r2SCAN gives the (100) surface of orthorhombic SrPbO3 [Pnma] (ending in 2 O over SrO) a filled surface states above valence top of 0.34 eV and a tensile surface stress averaged over directions of 0.3 N/m.
r2SCAN gives the tetragonal Cd3SiO5 (101) surface [P4/nmm] (top layer half a layer of Cd, then 2 O) a filled surface states above valence top of 0.27 eV and a tensile surface stress averaged over directions of 0.5 N/m.
r2SCAN gives the hexagonal MgBa3Sb2O9 (10-12) surface [P63/mmc] (top layer 2 O, then half a layer of Ba4O2, O, Sb and BaO) a filled surface states above valence top of 0.72 eV, an empty surface states below conduction bottom of 0.12 eV and a tensile surface stress averaged over directions of 0.7 N/m.
r2SCAN gives the triclinic V3BiSr2O11 (001) surface [P-1] (top layer O, then O and SrBiO) a filled surface states above valence top of 0.12 eV and a tensile surface stress averaged over directions of 0.0 N/m.
r2SCAN predicts that the monoclinic BaSiP2O8 (100) surface [C2/m] (top layer O, then O) has a filled surface states above valence top of 1.24 eV, an empty surface states below conduction bottom of 0.26 eV and a tensile surface stress averaged over directions of 1.4 N/m.
r2SCAN+U predicts that the (10-11) surface of 2H-AgCoO2 [P63/mmc] (ending in half a plane of Co over O) has a filled surface states above valence top of 0.39 eV, an empty surface states below conduction bottom of 0.33 eV and a tensile surface stress averaged over directions of 0.2 N/m.
r2SCAN gives the beta-NaFeO2-type CdGeN2 (010) surface (top layer N, then CdGe) a filled surface states above valence top of 0.20 eV and a tensile surface stress averaged over directions of -0.2 N/m.
r2SCAN gives the rhombohedral Ti7Ca2O16 (2-1-13) surface [R-3] (top layer 5 O, then 3 O) a filled surface states above valence top of 0.11 eV and a tensile surface stress averaged over directions of 3.0 N/m.
r2SCAN+U gives the orthorhombic VZnO3 (110) surface [Cmcm] (top layer Zn, then 3 O) a filled surface states above valence top of 0.12 eV, an empty surface states below conduction bottom of 0.12 eV and a tensile surface stress averaged over directions of -1.2 N/m.
r2SCAN predicts that the (21-1) surface of Sr2Cu(BO3)2 [P21/c] (ending in O (out of BO2) over O (out of BO), B (out of BO), BO (out of BO2) and Sr2O2) has a filled surface states above valence top of 0.17 eV and a tensile surface stress averaged over directions of 0.1 N/m.
r2SCAN gives the hexagonal Sc2H3P3O9 (10-11) surface [P63/m] (top layer H, then O and ScPO2) a filled surface states above valence top of 0.32 eV and a tensile surface stress averaged over directions of 0.3 N/m.
r2SCAN+rVV10 gives the monoclinic La2Ba9S12 (101) surface [C2/m] (top layer 2 S, then Ba9La2S8) a filled surface states above valence top of 0.29 eV and a tensile surface stress averaged over directions of 0.7 N/m.
r2SCAN predicts that the tetragonal InPS4 (001) surface [I-4] (top layer half a layer of In, then 2 S) has a filled surface states above valence top of 0.34 eV, an empty surface states below conduction bottom of 0.70 eV and a tensile surface stress averaged over directions of -0.4 N/m.
r2SCAN predicts that the (001) surface of PdP2O6 [Pmna] (ending in half a plane of O over 2 O and PdP2) has a filled surface states above valence top of 0.73 eV, an empty surface states below conduction bottom of 0.19 eV and a tensile surface stress averaged over directions of 0.2 N/m.
r2SCAN gives the orthorhombic WMg3N4 (010) surface [Pmn21] (top layer Mg2N2, then MgWN) a filled surface states above valence top of 0.37 eV, an empty surface states below conduction bottom of 0.69 eV and a tensile surface stress averaged over directions of -0.8 N/m.
r2SCAN predicts that the monoclinic MgBa2O3 (010) surface [C2/c] (top layer 2 Ba, then 2 O) has a filled surface states above valence top of 0.20 eV and a tensile surface stress averaged over directions of 1.4 N/m.